| compound | symmetry | functional | remark | result |
|---|---|---|---|---|
| monoclinic Sr<sub>3</sub>Mo<sub>2</sub>O<sub>7</sub> | C2/c | r2SCAN+U | - | modulus of rigidity 64 GPa; E 167 GPa |
| YRhTiO5 | Cmc21 | DFT (r2SCAN) | - | V/N 13.0 Å3/atom |
| cubic Sc<sub>3</sub>ZrIr<sub>4</sub>BiSb<sub>3</sub> | P-43m | DFT (r2SCAN) | - | modulus of rigidity 53 GPa; E 141 GPa |
| monoclinic VOSe | P2<sub>1</sub>/m | r2SCAN+rVV10 | the magnetic order is undecided | largest atomic magnetic moment 1.11 μ_B; magnetisation μ<sub>0M</sub> 0.00 T; unsigned degree of spin polarisation at E<sub>F</sub> 0.00 %; energy of the lowest non-ferromagnetic order relative to the ferromagnetic state -2 meV per magnetic atom |
| triclinic GeV<sub>2</sub>S<sub>7</sub> | P1 | r2SCAN+rVV10 | - | ρ 3.02 g cm⁻³; E<sub>compound</sub> − E<sub>competing</sub> phases 39 meV per atom; cohesive energy 4.27 eV/atom |
| rhombohedral RuIrO<sub>3</sub> | R32 | DFT (r2SCAN) | - | net magnetization 0.00 Bohr magnetons per atom |
| orthorhombic FeGaGe | Fddd | DFT (r2SCAN) | - | ρ 7.53 g cm⁻³; E<sub>compound</sub> − E<sub>competing</sub> phases 107 meV per atom; cohesive energy 3.76 eV/atom; electronic DOS g(E<sub>F</sub>) 0.47 per eV per atom |
| trigonal AuAl<sub>2</sub>TiS<sub>5</sub> | P3m1 | r2SCAN+rVV10 | - | ρ 4.42 g cm⁻³; E<sub>compound</sub> − E<sub>competing</sub> phases 101 meV per atom; cohesive energy 4.62 eV/atom; electronic DOS g(E<sub>F</sub>) 0.30 per eV per atom |